Calculated properties

## Cl_Se point defect in 1L Janus MoSSe (2H), free-standing
DFT-HSE06 results
remark: such values missed their lab check
donor level (+1/0) above Ev: 1.25 eV
donor level (+1/0) below Ec: 0.85 eV
(+1/0) transition level referenced to vacuum: -4.81 eV
acceptor level (0/−1) above Ev: 2.11 eV
acceptor level (0/−1) below Ec: -0.01 eV
(0/-1) transition level referenced to vacuum: -3.96 eV

## an extra Ru atom in hydrogenated amorphous silicon nitride (SiN:H) with 20% H, mean over cells' lowest sites
r²SCAN+rVV10 on r²SCAN geometries results
remark: not checked against measurements; the glass is a bond-switching model; charge or spin leaves the guest in some cells; an electronic state is unsure; the guest binds to a flaw of the glass in some cells; inside a band
transition level (+4/+3) above Ev: -0.97 eV
triple donor level (+3/+2) above Ev: -0.40 eV

## rutile TiO₂ (space group P4₂/mnm), point defect Pd_Ti
r²SCAN with HSE06 band edges results
remark: less sure for a partly filled d or f shell; a charge may not be stable; the host's gap is unsure
acceptor level (0/−1) above Ev: 2.01 eV
acceptor level (0/−1) below Ec: 1.37 eV
double acceptor level (−1/−2) above Ev: 2.20 eV
double acceptor level (−1/−2) below Ec: 1.18 eV

## vacancy of Se in free-standing monolayer WSSe (Janus 2H)
dielectric-dependent range-separated hybrid r²SCAN results
remark: such values missed their lab check
acceptor level (0/−1) above Ev: 2.09 eV
acceptor level (0/−1) below Ec: 0.67 eV
(0/-1) transition level referenced to vacuum: -4.02 eV

## hafnium ad-atom on a single freestanding sheet of 2H-phase MoSe₂
DFT-HSE06 results
remark: the same atoms are lower as another defect; such values missed their lab check
donor level (+1/0) above Ev: 1.11 eV
donor level (+1/0) below Ec: 0.87 eV
(+1/0) transition level referenced to vacuum: -4.61 eV
acceptor level (0/−1) above Ev: 1.85 eV
acceptor level (0/−1) below Ec: 0.13 eV
(0/-1) transition level referenced to vacuum: -3.88 eV

## β-Si₃N₄, point defect Zn_Si
DFT-HSE06 results
remark: the host's gap may be too narrow
acceptor level (0/−1) above Ev: 0.70 eV
acceptor level (0/−1) below Ec: 5.06 eV
double acceptor level (−1/−2) above Ev: 1.49 eV
double acceptor level (−1/−2) below Ec: 4.28 eV

## tetragonal HfSiO₄ (space group I4₁/amd), point defect Hᵢ, total magnetic moment 1 μB for q = 0 and 0 μB for q = -1
HISS results
remark: one charge is never the lowest (negative U); this method missed its lab check
acceptor level (0/−1) above Ev: 4.11 eV
acceptor level (0/−1) below Ec: 4.10 eV

## rhombohedral LaAlO3 (space group R-3c), As on Al's site
DFT-HSE06 results
remark: r2SCAN misplaces the host's 4f levels; the host's gap may be too narrow
transition level (+2/0) above Ev: 3.79 eV
transition level (+2/0) below Ec: 1.63 eV

## Ta on W's site in free-standing monolayer 2H-WSe2
r²SCAN+rVV10 + spin-orbit coupling results
remark: depends on the cell's size; a carrier spreads over the cell; such values missed their lab check
acceptor level (0/−1) above Ev: 0.41 eV
acceptor level (0/−1) below Ec: 1.01 eV
(0/-1) transition level referenced to vacuum: -4.68 eV

## Ca interstitial in a-AlN, averaged over cells with only the lowest-energy site of each counted
HSE06 on r²SCAN geometries results
remark: not checked against measurements; a learned potential made the glass; a charge between them is left out, as it didn't stay on the guest
transition level (+2/0) above Ev: 2.23 eV

## ZrO2 (space group P42/nmc), interstitial Co
r²SCAN with HSE06 band edges results
remark: a lower state may be missing; less sure for a partly filled d or f shell; the host's gap may be too narrow
transition level (+5/+3) above Ev: 1.57 eV
transition level (+5/+3) below Ec: 4.14 eV
triple donor level (+3/+2) above Ev: 2.58 eV
triple donor level (+3/+2) below Ec: 3.13 eV
double donor level (+2/+1) above Ev: 3.08 eV
double donor level (+2/+1) below Ec: 2.63 eV

## corundum (Al₂O₃), point defect Se_O, total magnetic moment 0 μB for q = +6 and 1 μB for q = +5
DFT-r2SCAN results
remark: it has rearranged away from the named sites; an unsure charge correction; one charge would lose its carrier to a band; this method missed its lab check
transition level (+6/+5) above Ev: -0.70 eV
transition level (+6/+5) below Ec: 7.85 eV